wurtzite GaN with 16.7% Mg and 16.7% Zr on the cation sublattice, (0001) film, equibiaxial strain 0%, one SQS realization, cell contents Ga32Mg8Zr8N48 | r2SCAN+rVV10 (remark: not checked against measurements) | static dielectric constant in the c-plane, strain-clamped 10.71 | static dielectric constant along c at fixed strain 13.51
wurtzite GaN with 16.7% Ca and 16.7% Zr on the cation sublattice, 0 GPa, Ga32Ca8Zr8N48 quasirandom supercell, single configuration | PBEsol (remark: not checked against measurements) | static dielectric constant in the c-plane, strain-clamped 12.26 | static dielectric constant along c at fixed strain 15.21
wurtzite Al0.67Sc0.33N with Y on 8.33% of the cation sites, (0001) film at -1% biaxial strain, one quasi-random Al28Sc16Y4N48 cell | LDA (remark: not checked against measurements) | static dielectric constant in the c-plane, strain-clamped 10.41 | static dielectric constant along c at fixed strain 14.05
wurtzite Al0.75Sc0.25N with Si on 6.25% of the cation sites and compensating vacancies on 2.08% of the cation sites, (0001) film at -2% biaxial strain, one quasi-random Al32Sc12Si3N48 cell | r2SCAN+rVV10 (remark: not checked against measurements) | static dielectric constant in the c-plane, strain-clamped 9.08 | static dielectric constant along c at fixed strain 11.52
wurtzite GaN in which Be replaces 4.17% of the cations and O replaces 4.17% of the anions, 0 GPa, Ga46Be2N46O2 quasirandom supercell, single configuration | PBEsol (remark: not checked against measurements) | static dielectric constant in the c-plane, strain-clamped 10.53 | static dielectric constant along c at fixed strain 11.29
zirconium-doped wurtzite AlN (6.25% of the cation sites) with 2.08% compensating cation vacancies, (0001) film, equibiaxial strain 0%, one SQS realization, cell contents Al44Zr3N48 | r2SCAN (remark: not checked against measurements) | static dielectric constant in the c-plane, strain-clamped 8.37 | static dielectric constant along c at fixed strain 11.71
wurtzite ZnO doped with 8.33% Ca on the cation sites, 0 GPa, Zn44Ca4O48 quasirandom supercell, single configuration | LDA (remark: not checked against measurements) | static dielectric constant in the c-plane, strain-clamped 9.00 | static dielectric constant along c at fixed strain 10.05
ZnO (wurtzite), (0001) epitaxial film, in-plane biaxial strain +3% | PBEsol (remark: not checked against measurements) | static dielectric constant in the c-plane, strain-clamped 10.77 | static dielectric constant along c at fixed strain 11.67
wurtzite ZnO doped with 8.33% Mg on the cation sites, 0 GPa, Zn44Mg4O48 quasirandom supercell, single configuration | r2SCAN+rVV10 (remark: not checked against measurements) | static dielectric constant in the c-plane, strain-clamped 8.30 | static dielectric constant along c at fixed strain 9.14
wurtzite GaN with 4.17% Li and 8.33% Hf on the cation sublattice, 0 GPa, Ga42Hf4Li2N48 quasirandom supercell, single configuration | PBEsol (remark: not checked against measurements) | static dielectric constant in the c-plane, strain-clamped 10.57 | static dielectric constant along c at fixed strain 12.09
P-doped wurtzite AlN (8.33% anion substitution), relaxed lattice, Al48P4N44 simulation cell | r2SCAN | static dielectric constant in the c-plane, strain-clamped 8.42 | static dielectric constant along c at fixed strain 10.62
wurtzite Al0.67Sc0.33N doped with 8.33% B on the cation sites, (0001) film, equibiaxial strain +3%, one SQS realization, cell contents Al28Sc16B4N48 | r2SCAN+rVV10 (remark: not checked against measurements) | static dielectric constant in the c-plane, strain-clamped 10.60 | static dielectric constant along c at fixed strain 18.53
wurtzite GaN doped with 25% Nd on the cation sites, 0 GPa, Ga36Nd12N48 quasirandom supercell, single configuration | PBEsol (remark: not checked against measurements) | static dielectric constant in the c-plane, strain-clamped 13.19 | static dielectric constant along c at fixed strain 15.69
wurtzite AlN with 12.5% Mg and 12.5% Hf on the cation sublattice, 0 GPa, Al36Mg6Hf6N48 quasirandom supercell, single configuration | r2SCAN+rVV10 | static dielectric constant in the c-plane, strain-clamped 8.60 | static dielectric constant along c at fixed strain 11.97
wurtzite Al0.67Sc0.33N doped with Ca on 6.25% of cation sites and charge-compensated by vacancies on 2.08% of the N sites, 0 GPa, Al29Sc16Ca3N47 quasirandom supercell, single configuration | r2SCAN+rVV10 | static dielectric constant in the c-plane, strain-clamped 10.09 | static dielectric constant along c at fixed strain 13.95
wurtzite GaN doped with 33.3% Y on the cation sites, (0001) film, equibiaxial strain 0%, one SQS realization, cell contents Ga32Y16N48 | r2SCAN (remark: not checked against measurements) | static dielectric constant in the c-plane, strain-clamped 11.66 | static dielectric constant along c at fixed strain 15.17
wurtzite AlN with 16.7% Mg and 8.33% Ta on the cation sublattice, (0001) film, equibiaxial strain -1%, one SQS realization, cell contents Al36Mg8Ta4N48 | r2SCAN+rVV10 (remark: not checked against measurements) | static dielectric constant in the c-plane, strain-clamped 8.34 | static dielectric constant along c at fixed strain 10.04
wurtzite Al0.75Sc0.25N doped with 8.33% Y on the cation sites, (0001) film, equibiaxial strain -3%, one SQS realization, cell contents Al32Sc12Y4N48 | PBEsol (remark: not checked against measurements) | static dielectric constant in the c-plane, strain-clamped 10.06 | static dielectric constant along c at fixed strain 12.45
wurtzite AlN with 12.5% Zn and 12.5% Ti on the cation sublattice, 0 GPa, Al36Zn6Ti6N48 quasirandom supercell, single configuration | LDA | static dielectric constant in the c-plane, strain-clamped 9.78 | static dielectric constant along c at fixed strain 12.68
wurtzite Al0.75Sc0.25N with Mg on 2.08% of the cation sites and Si on 2.08% of the cation sites, stress-free, one quasi-random Al34Sc12SiMgN48 cell | r2SCAN | static dielectric constant in the c-plane, strain-clamped 9.11 | static dielectric constant along c at fixed strain 11.94
wurtzite GaN with B on 16.7% of the cation sites, (0001) film at -2% biaxial strain, one quasi-random Ga40B8N48 cell | PBEsol (remark: not checked against measurements) | static dielectric constant in the c-plane, strain-clamped 9.70 | static dielectric constant along c at fixed strain 12.00
wurtzite Al0.75Sc0.25N doped with 12.5% La on the cation sites, 0 GPa, Al30Sc12La6N48 quasirandom supercell, single configuration | LDA | static dielectric constant in the c-plane, strain-clamped 12.29 | static dielectric constant along c at fixed strain 16.46
zirconium-doped wurtzite AlN (18.8% of the cation sites) with 6.25% compensating cation vacancies, 0 GPa, Al36Zr9N48 quasirandom supercell, single configuration | PBEsol | static dielectric constant in the c-plane, strain-clamped 10.17 | static dielectric constant along c at fixed strain 17.20
wurtzite Al0.67Sc0.33N in which Ca replaces 2.08% of the cations and O replaces 2.08% of the anions, 0 GPa, Al31Sc16CaN47O quasirandom supercell, single configuration | HSE06 | static dielectric constant in the c-plane, strain-clamped 9.28 | static dielectric constant along c at fixed strain 13.15
wurtzite AlN doped with 4.17% Gd on the cation sites, 0 GPa, Al46Gd2N48 quasirandom supercell, single configuration | LDA | static dielectric constant in the c-plane, strain-clamped 8.49 | static dielectric constant along c at fixed strain 10.07
wurtzite Ga0.75Sc0.25N doped with 2.08% Y on the cation sites, 0 GPa, Ga35Sc12YN48 quasirandom supercell, single configuration | HSE06 (remark: not checked against measurements) | static dielectric constant in the c-plane, strain-clamped 10.18 | static dielectric constant along c at fixed strain 12.39
wurtzite GaN with 4.17% Sr and 4.17% Si on the cation sublattice, 0 GPa, Ga44Sr2Si2N48 quasirandom supercell, single configuration | LDA (remark: not checked against measurements) | static dielectric constant in the c-plane, strain-clamped 10.10 | static dielectric constant along c at fixed strain 11.16
wurtzite AlN with Li on 2.08% of the cation sites and Hf on 4.17% of the cation sites, stress-free, one quasi-random Al45Hf2LiN48 cell | PBEsol | static dielectric constant in the c-plane, strain-clamped 8.58 | static dielectric constant along c at fixed strain 10.54
wurtzite ZnO with Be on 25% of the cation sites, stress-free, one quasi-random Zn36Be12O48 cell | HSE06 (remark: not checked against measurements) | static dielectric constant in the c-plane, strain-clamped 8.43 | static dielectric constant along c at fixed strain 10.55
gallium-doped wurtzite Zn0.67Mg0.33O (12.5% of the cation sites) with 6.25% compensating cation vacancies, 0 GPa, Zn23Mg16Ga6O48 quasirandom supercell, single configuration | PBEsol (remark: not checked against measurements) | static dielectric constant in the c-plane, strain-clamped 7.83 | static dielectric constant along c at fixed strain 10.72
wurtzite GaN with 25% Ca and 12.5% Ta on the cation sublattice, 0 GPa, Ga30Ca12Ta6N48 quasirandom supercell, single configuration | PBEsol (remark: not checked against measurements) | static dielectric constant in the c-plane, strain-clamped 12.67 | static dielectric constant along c at fixed strain 14.99
P-doped wurtzite Al0.67Sc0.33N (4.17% anion substitution), 0 GPa, Al32Sc16P2N46 quasirandom supercell, single configuration | r2SCAN+rVV10 | static dielectric constant in the c-plane, strain-clamped 9.86 | static dielectric constant along c at fixed strain 12.92